free-standing (011) slab of monoclinic (P21/c) HfO2 with 8 cation layers, each surface carrying 3 added H2O per 37 Å² by r2SCAN+rVV10 (remark: the same calculation in HSE06 missed its lab check; sensitive to the arrangement of H; the k-mesh can miss a band edge) → ionisation energy I from bulk E_v (mean of top and bottom faces) 5.89 eV
a free-standing (111) film of 8 cation layers cut from polar orthorhombic (Pca21) ZrO2, polar axis c, in-plane lattice relaxed, with areas as cut, bare by one-shot HSE06 on r2SCAN+rVV10 orbitals and geometries (remark: this method missed its lab check; the k-mesh can miss a band edge) → IP (bulk VBM, P⁺ surface) 6.81 eV, ionization energy (IE) from the bulk VBM at the face with negative polarization charge 9.51 eV
free-standing (100) slab of monoclinic (P21/c) Hf0.5Zr0.5O2 with 3 cation layers, Hf/Zr/Hf/Zr plane sequence, bare faces by HSE06 on r2SCAN+rVV10 geometries (remark: this method missed its lab check; it may have no barrier to the lower form; only metastable; the k-mesh can miss a band edge) → depth of the bulk valence band maximum below the higher of the two surface vacuum levels 8.74 eV, ionisation energy from the bulk band edge (face with the lower vacuum level) 7.52 eV
a free-standing (101) film of 6 cation layers cut from rutile (P42/mnm) TiO2, 2×1 cell, with 7 H2O taken up on each face per 50 Å² cell by r2SCAN+rVV10 (remark: not checked against measurements; some molecules are loosely bound and turn easily; sensitive to the arrangement of H; the k-mesh can miss a band edge) → IE (higher-E_vac face) 6.94 eV, surface ionization potential on the side where the vacuum level lies lower 6.82 eV, electron affinity referenced to the higher of the slab's two vacuum levels 4.56 eV, electron affinity of the surface with the lower vacuum level 4.43 eV, computed electronic band gap (counting any surface states) 2.38 eV
free-standing wurtzite (P6_3mc) AlN(10-10) slab with 6 cation layers, 2×1 slab model with a 31 Å² cross section, 3 HF added to each of its two faces by r2SCAN+rVV10 (remark: the same calculation in HSE06 missed its lab check; some molecules are loosely bound and turn easily; sensitive to the arrangement of H; the k-mesh can miss a band edge) → ionisation energy I from bulk E_v (mean of top and bottom faces) 8.50 eV